First-principles data

HSE06 hybrid DFT gives hafnium telluride (Hf$_2$Te$_3$) in P2$_1$/m, monoclinic (remark: doubtful: it includes the strain energy of another functional's geometry) an energy of formation of -0.92 eV per atom.

r2SCAN meta-GGA gives a neutral As vacancy (site 3 of 3) in Ga3As2Sb in P-4m2 (24-atom cell, from the pure elements) a defect formation energy of 3.31 eV.

r2SCAN meta-GGA predicts that the (11$\bar{2}$0) surface of silver manganese selenide (AgMnSe$_2$) in R3m, rhombohedral (t$_{film}$ = 3.7 Å) (remark: not the ground state) has a surface energy of 0.28 J/m².

WC gives the (110) surface of MnAu2Ga in Fm-3m (6.7 Å film) a work function of 4.66 eV.

HSE06 hybrid DFT predicts that the (11-20) surface of CsSrSbBr6 in P312 (11.4 Å film) (remark: doubtful: the cells may differ in a second way, such as a distortion that only some of them made, so their differences needn't come from the stated change) has a theoretical band gap of 3.59 eV.

DFT-LDA gives the (001) surface of Ni-Pt compound NiPt in I4$_1$/amd, tetragonal (t$_{film}$ = 7.6 Å) a net moment of 0.44 μB per atom.

DFT-LDA gives the vanadium tetraphosphide (001) surface in C2/c, monoclinic (t$_{film}$ = 5.4 Å) a density of states within about 0.2 eV of the Fermi level of 0.486 states/eV per atom.

DFT (PBEsol) predicts that the (11$\bar{2}$0) surface of potassium beryllium phosphide (K$_4$BeP$_2$) in R$\bar{3}$m, rhombohedral (t$_{film}$ = 11.0 Å) has an ionization potential of 2.68 eV.

r2SCAN meta-GGA predicts that the $\mathrm{Nb_{Hf}}$ defect in hafnium palladium silicide (HfPdSi) in Pnma, orthorhombic (1-in-8 replacement) has a theoretical gap between filled and empty levels of 0.000 eV.

DFT (PBEsol) gives the (110) surface of LaZnAl in Pnma (7.9 Å film) a surface energy of 1.38 J/m².

r2SCAN meta-GGA predicts that S substituting for Te (3-fold site) in AgTe3I in Pmna (1 in 24) has a lattice constant a of 16.36 Å, a lattice constant b of 4.969 Å, a lattice constant c of 8.846 Å, a mean distance from the doped site to its 3 nearest neighbours of 2.512 Å and a change in volume per atom of -1.047 %.

PET-OMAD-S (machine-learned potential) gives a neutral C-on-Si antisite (site 3 of 3) in ZrSi2C3 in Pmm2 (24-atom cell, from the pure elements) a defect formation energy of 4.40 eV.

r2SCAN meta-GGA predicts that the GePtSb (010) surface in P2$_1$/c, monoclinic (t$_{film}$ = 12.9 Å) has a mean distance to the nearest neighbour of 2.519 Å, a distance between the film's outermost nuclei of 11.47 Å and a shortest distance between two atoms of 2.396 Å.

HSE06 hybrid DFT gives a (010) film of W-Ir-Co compound WIrCo$_2$ (~9 Å slab cut parallel to {10-10} of the hexagonal parent structure, with Rh occupying the outermost Ir sites) a density of states within about 0.2 eV of the Fermi level of 0.424 states/eV per atom, a spin polarisation near the Fermi level of -20.36 % and a largest spin moment on one atom of 1.819 μB.

DFT-LDA predicts that the potassium hexafluoroarsenate (010) surface in C2/m, monoclinic (t$_{film}$ = 7.7 Å) has an ionization potential of 9.98 eV.

DFT-LDA predicts that ZrAg2In in P4mm (remark: doubtful: it includes the strain energy of another functional's geometry) has an energy of formation of -0.13 eV per atom.

DFT-LDA gives gold copper germanide (Au$_{14}$CuGe) in Amm2, orthorhombic a density of states within about 0.4 eV of the Fermi level of 0.319 states/eV per atom.

rev-vdW-DF2 gives the (010) surface of cadmium zinc telluride (Cd$_4$ZnTe$_5$) in Cm, monoclinic (t$_{film}$ = 9.0 Å) an electron affinity of 3.91 eV.

HSE06 hybrid DFT gives wurtzite-stannite Cu$_2$HgS$_4$Si a theoretical widest gap near the Fermi level of 1.660 eV and a theoretical gap between filled and empty levels of 1.660 eV.

PBEsol+DMFT predicts that the (10$\bar{1}$0) surface of Nb-Cu compound NbCu$_2$ in P6$_3$/mmc, hexagonal (t$_{film}$ = 4.2 Å) has a theoretical band gap of 0.00 eV.

r2SCAN meta-GGA gives a neutral H interstitial in Pt3Ag5 in R-3m (32-atom cell, Pt-rich) (remark: doubtful) a defect formation energy of -0.04 eV.

HSE06 hybrid DFT gives the $\mathrm{Si_{As}}$ defect in Ag$_2$AsBa$_2$Sb in P$\bar{6}$m2, hexagonal (1-in-4 replacement) a theoretical widest gap near the Fermi level of 0.423 eV and a theoretical gap between filled and empty levels of 0.000 eV.

HSE06 hybrid DFT predicts that the $\mathrm{Nb_{Ta}}$[0] defect in tantalum niobium carbide (TaNb$_5$C$_3$) in R3, rhombohedral (36-atom host supercell, chemical potentials taken from the elemental phases) (remark: doubtful: it includes the strain energy of another functional's geometry) has a defect formation energy of 0.18 eV.

HSE06+D3(BJ) gives a neutral S vacancy (site 1 of 7) in Nb2W2S7Te in P1 (24-atom cell, from the pure elements) (remark: doubtful: it includes the strain energy of another functional's geometry) a defect formation energy of 3.45 eV.